Calculated properties

rhombohedral Y<sub>2</sub>Sc<sub>2</sub>GaN<sub>5</sub> (space group R3m) by PBEsol → mean electron mass 0.27 m_e
monoclinic NbTi<sub>2</sub>VO<sub>8</sub> (space group Cm) by r²SCAN (remark: doubtful) → mean electron mass 2.20 m_e
rhombohedral Cd<sub>5</sub>S<sub>3</sub>Se<sub>2</sub> (space group R3m) by PBEsol → mean electron mass 0.08 m_e
hexagonal Mo<sub>3</sub>WS<sub>8</sub> (space group P-6m2) by PBE → mean electron mass 0.59 m_e
trigonal CaZnSSe (space group P3m1) by PBEsol → mean electron mass 0.19 m_e
Sc3InAl3N7 (space group I4mm), +4.5% shear strain between [110] and [001] by PBEsol (remark: doubtful: the gap is so narrow that the bands may be inverted) → mean electron mass 0.25 m_e
orthorhombic Te<sub>2</sub>Ta<sub>2</sub>O<sub>9</sub> (space group Fdd2) by PBE → mean electron mass 0.92 m_e
monoclinic Ge<sub>2</sub>SSe (space group Cc) by GLLB-SC → mean electron mass 0.27 m_e
rhombohedral Al<sub>8</sub>P<sub>7</sub>As (space group R3), at the lattice parameters of Ga<sub>8</sub>P<sub>7</sub>As by PBEsol → mean electron mass 0.19 m_e
monoclinic Cu<sub>2</sub>InAlO<sub>4</sub> (space group C2/m) by LDA → mean electron mass 0.51 m_e
Mg4ZrN4 (space group P-43m), +1.5% biaxial strain in the (001) plane, other dimensions held by PBE → mean electron mass 0.37 m_e
wurtzite carborundum by PBE → mean electron mass 0.36 m_e; vs experimental value: SiC (α, wurtzite, P63mc): electron mass 0.6 m_e